When the reaction C4H7O2* → C4H7O* + O* at a full inhibitor layer of butanoic acid (bound by nPrCOOH → C4H7O2* + ½ H2; 6.1 per nm²) on bare Cu(111) (1.48 nm² cell) is calculated with transition-state theory on optB88-vdW//r2SCAN+rVV10 (remark: r2SCAN+rVV10 missed its lab check on layers' densities and losses; faster ways of decomposing weren't searched; the product can fall back, so it assumes a further step that takes 1 s; the products may lie far above their lowest places; with estimated vibrations), the log10 of the site-normalized net reaction rate in s⁻¹ at 150 °C, with competing channels neglected is -21.3, the log10 of the site-normalized net reaction rate in s⁻¹ at 250 °C, with competing channels neglected is -17.3, the log10 of the site-normalized net reaction rate in s⁻¹ at 350 °C, with competing channels neglected is -14.6 and the log10 of the site-normalized net reaction rate in s⁻¹ at 450 °C, with competing channels neglected is -12.6.
When the reaction [C2H5O]* + Mo(cht)(CO)3 → [C2H5O]Mo(cht)(CO)2* + CO (Mo(cht)(CO)3 = tricarbonyl(cycloheptatriene)molybdenum) at a full inhibitor layer of ethanol (bound by EtOH → C2H5O* + ½ H2; 6.7 per nm²), less one molecule per cell, on bare W(110) (1.48 nm² cell, gas at 10 Pa) is calculated with transition-state theory on optB88-vdW//r2SCAN+rVV10 (remark: not checked against measurements; from a constrained structure, not a true saddle; other bonds change too; the reference layer relaxed to a lower form; the top is only an upper limit; the top may be a constrained point on the way into the layer; with estimated vibrations), the log10 of the surface reaction rate constant relative to the adsorbed state, k in s⁻¹, T = 250 °C is -8.2.
When the reaction C8H17S* + H2O → OctSH + OH* at a full inhibitor layer of 1-octanethiol (bound by OctSH → C8H17S* + ½ H2; 5.7 per nm²) on bare Ru(0001) (1.57 nm² cell, gas at 10 Pa) is calculated with transition-state theory on r2SCAN+rVV10 (remark: this method missed its lab check on layers' densities and losses), the Arrhenius activation energy of the reaction from the adsorbed state at 250 °C is 1.87 eV, the base-10 logarithm of the Arrhenius A factor for reaction from the adsorbed precursor state in s⁻¹ at 250 °C is 12.2, the log10 of the surface reaction rate constant relative to the adsorbed state, k in s⁻¹, T = 250 °C is -5.8, the log10(k_−1/s⁻¹) for the reverse step at 250 °C is 12.5, the −kB d ln k_des/d(1/T) of the gaseous product at 250 °C is 1.10 eV and the log10 of the frequency factor for desorption of the gaseous product in s⁻¹ at 250 °C is 20.2.
We ran transition-state theory on rev-vdW-DF2//r2SCAN+rVV10 on the reaction [C2H3O2]* + Ta(NMe2)5 → NMe2* + [C2H3O2]Ta(NMe2)4* (Ta(NMe2)5 = pentakis(dimethylamido)tantalum) at a full inhibitor layer of acetic acid (bound by AcOH → C2H3O2* + ½ H2; 5.2 per nm²) on distorted bare cubic TaN(100) surface (1.54 nm² slab cell, gas phase at 10 Pa) (remark: not checked against measurements; a structure isn't fully relaxed; from a constrained structure, not a true saddle; its electronic state is in doubt; the final products' energy is unknown; the ideal slab's distortion is peculiar to this cell; with estimated vibrations) and found that its log10 of the site-normalized net reaction rate in s⁻¹ at 150 °C, with competing channels neglected is -53.1, its log10 of the site-normalized net reaction rate in s⁻¹ at 250 °C, with competing channels neglected is -44.1 and its log10 of the site-normalized net reaction rate in s⁻¹ at 350 °C, with competing channels neglected is -37.9.
When the reaction O-H* + HfCp2Me2 → O-Hf(C5H5)2Me* + CH4 (HfCp2Me2 = bis(cyclopentadienyl)dimethylhafnium) on wurtzite-type CoO(0001) surface with a bridging OH coverage of 5.7 nm⁻² (model of the native oxide of Co) (1.40 nm² slab cell, gas phase at 10 Pa) is calculated with transition-state theory on rev-vdW-DF2//r2SCAN+rVV10 (remark: this method missed its lab check on sticking probabilities; an approximate top, which may be no true saddle; the saddle covers only part of the step; this method nearly closes the oxide's gap), the log10 of the site-normalized net reaction rate in s⁻¹ at 150 °C, with competing channels neglected is -0.3, the log10 of the site-normalized net reaction rate in s⁻¹ at 250 °C, with competing channels neglected is -0.7, the log10 of the site-normalized net reaction rate in s⁻¹ at 350 °C, with competing channels neglected is -0.9 and the log10 of the site-normalized net reaction rate in s⁻¹ at 450 °C, with competing channels neglected is -1.1.
When the reaction HfCl4 → HfCl3* + Cl* at a full inhibitor layer of 1,2-ethanedithiol (bound by ethanedithiol + OH* → C2H5S2* + H2O; 3.3 per nm²) on amorphous HfO2 with 6.7 OH per 100 Å² of surface (1.19 nm² slab cell, gas phase at 10 Pa) is calculated with transition-state theory on optB88-vdW//r2SCAN+rVV10 (remark: not checked against measurements; one patch of a glass that a learned potential made; with estimated vibrations), the log10 of the surface reaction rate constant relative to the adsorbed state, k in s⁻¹, T = 250 °C is 2.1.
We ran transition-state theory on r2SCAN+rVV10 on bis(ethylcyclopentadienyl)ruthenium adsorbed on a full inhibitor layer of ethanol (bound by EtOH + OH* → C2H5O* + H2O; 3.4 per nm²) on amorphous MoO3 with an OH density of 4.1 nm⁻², as a model of native Mo oxide (1.46 nm² slab cell, gas phase at 10 Pa) (remark: not checked against measurements; its electronic state is in doubt; one patch of a glass that a learned potential made; with estimated vibrations) and found that its log10 θeq of the intact molecule at 250 °C, neglecting reactions is -5.0.
We ran transition-state theory on rev-vdW-DF2//r2SCAN+rVV10 on the reaction [C3H4F3S]* + Ru(tmm)(CO)3 → [C3H4F3S]Ru(tmm)(CO)2* + CO (Ru(tmm)(CO)3 = tricarbonyl(trimethylenemethane)ruthenium) at a full inhibitor layer of CF3C2H4SH (bound by CF3C2H4SH → C3H4SF3* + ½ H2; 5.6 per nm²), less one molecule per cell, on bare (100) face of TiN (1.78 nm² slab cell, gas phase at 10 Pa) (remark: not checked against measurements; from a constrained structure, not a true saddle; its electronic state is in doubt; with estimated vibrations) and found that its log10 of the surface reaction rate constant relative to the adsorbed state, k in s⁻¹, T = 250 °C is -34.2.
When the reaction Ru(chd)(C6H5)* + H2 → Ru(C6H5)(H2)* + chd (with the co-reactant's H-H bond parted) on Cu2O(100) with 5.6 bridging OH per nm² (a model of copper's native oxide), carrying the product of Ru(C6H6)(chd) → C12H13Ru* + H* (by C-H scission, and then H2O leaves to the gas, taking the surface's OH with it) (1.43 nm² slab cell, gas phase at 10 Pa) is calculated with transition-state theory on optB88-vdW//r2SCAN+rVV10 (remark: not checked against measurements; a higher saddle may lie on the way; a lower path may exist; an unconfirmed saddle; the precursor's own reaction is doubtful; the saddle may be that of another motion; with estimated vibrations), the log10 of the site-normalized net reaction rate in s⁻¹ at 150 °C, with competing channels neglected is -9.1, the log10 of the site-normalized net reaction rate in s⁻¹ at 250 °C, with competing channels neglected is -6.6, the log10 of the site-normalized net reaction rate in s⁻¹ at 350 °C, with competing channels neglected is -4.9 and the log10 of the site-normalized net reaction rate in s⁻¹ at 450 °C, with competing channels neglected is -3.7.
When the reaction O-H* + Ru(PhEt)(Et-chd) → O-Ru(Et-chd)(PhEt·H)* (Ru(PhEt)(Et-chd) = (1-ethyl-1,4-cyclohexadiene)(ethylbenzene)ruthenium) on amorphous Si2N2O with 1.7 NH2, 3.4 OH and 3.4 NH per nm² (1.18 nm² cell) is calculated with ωB97M-V//r2SCAN+rVV10 (remark: not checked against measurements; its edge-sharing tetrahedra may be unusually reactive; one patch of a glass that a learned potential made; the slab has a lower form), the energy of the adsorbed products relative to the separated reactants, with surface annealing is -0.07 eV.
When the reaction C5H7O2* + H2O → Hacac + OH* at a full inhibitor layer of acetylacetone (enol) (bound by Hacac + OH* → C5H7O2* + H2O; 2.5 per nm²) on disordered RuO2 on Ru(0001) with an OH density of 3.8 nm⁻² (ruthenium native-oxide model) (1.57 nm² slab cell, gas phase at 10 Pa) is calculated with transition-state theory on optB88-vdW//r2SCAN+rVV10 (remark: r2SCAN+rVV10 missed its lab check on layers' densities and losses; a higher saddle may lie on the way; an unconfirmed saddle; its electronic state is in doubt; one patch of a glass that a learned potential made; the saddle covers only an earlier part of the step), the Arrhenius activation energy of the reaction from the adsorbed state at 250 °C is 1.12 eV, the log10 of the surface reaction rate constant relative to the adsorbed state, k in s⁻¹, T = 250 °C is 2.8 and the log10 of the reaction probability per impingement at T = 250 °C is -5.2.
We ran RPBE//r2SCAN+rVV10 on the reaction C5H7O2* + H2 → Hacac + H* at a full inhibitor layer of acetylacetone (enol) (bound by Hacac → C5H7O2* + ½ H2; 2.7 per nm²) on clean (0001) facet of Co (surface cell area 1.47 nm²) (remark: r2SCAN+rVV10 missed its lab check on layers' densities and losses) and found that its energy barrier with respect to the adsorbed state is 1.29 eV, its ΔETS (vs. separated reactants) is 1.36 eV and its net reaction energy with reactants and products at infinite separation is -1.79 eV.
When bis(ethylcyclopentadienyl)ruthenium adsorbed on a full inhibitor layer of butanethiol (bound by BuSH → C4H9S* + ½ H2; 7.0 per nm²), less one molecule per cell, on clean (111) facet of Rh (0.99 nm² slab cell, gas phase at 10 Pa) is calculated with transition-state theory on rev-vdW-DF2//r2SCAN+rVV10 (remark: not checked against measurements; its electronic state is in doubt; r2SCAN+rVV10's magnetism here may be an artefact; the reference layer relaxed to a lower form; with estimated vibrations), the log10 θeq of the intact molecule at 250 °C, neglecting reactions is -9.1.
We ran transition-state theory on r2SCAN+rVV10 (no better than guessing on published processes) on the initial uptake of HfCl4 with no inhibitor on clean RuO2(110) versus amorphous SiO2 with a surface OH density of 4.1 per nm² (precursor supplied at 10 Pa) (remark: this method missed its lab check on sticking probabilities; first steps on ideal surfaces, not a film's selectivity; one patch of a glass that a learned potential made; the slab has a lower form; this approach missed its lab check on selectivity; uptake on RuO2(110) may be too high) and found that its log₁₀ of the uptake-rate ratio of RuO2(110) to SiO2 at 150 °C is 0.0, its log₁₀ of the uptake-rate ratio of RuO2(110) to SiO2 at 250 °C is 0.0 and its log₁₀ of the uptake-rate ratio of RuO2(110) to SiO2 at 350 °C is 0.0.
When the reaction Ru(EtCp)2 → Ru(EtCp)* + EtCp* (Ru(EtCp)2 = bis(ethylcyclopentadienyl)ruthenium) at a full inhibitor layer of aniline (bound by aniline → C6H6N* + H*; 2.7 per nm²), less one molecule per cell, on unpassivated a-Al2O3 slab without adsorbates (1.11 nm² slab cell, gas phase at 10 Pa) is calculated with transition-state theory on HSE06-D3(BJ)//r2SCAN+rVV10 (remark: not checked against measurements; an unconfirmed saddle; crowded by its periodic images; one patch of a glass that a learned potential made; with estimated vibrations), the log10 of the surface reaction rate constant relative to the adsorbed state, k in s⁻¹, T = 250 °C is -27.0.
When tricarbonyl(trimethylenemethane)ruthenium adsorbed on a full inhibitor layer of (dimethylamino)trimethylsilane (bound by SiMe3(NMe2) + H* → SiC3H9* + C2H7N; 2.5 per nm²) on low-cristobalite SiO2(101) carrying 4.9 single (non-geminal) silanols per nm² (surface cell area 1.63 nm²) is calculated with transition-state theory on optB88-vdW//r2SCAN+rVV10 (remark: not checked against measurements; with estimated vibrations), the base-10 logarithm of the rate constant for desorption of the intact molecule in s⁻¹ at 150 °C is 11.4 and the base-10 logarithm of the rate constant for desorption of the intact molecule in s⁻¹ at 250 °C is 12.6.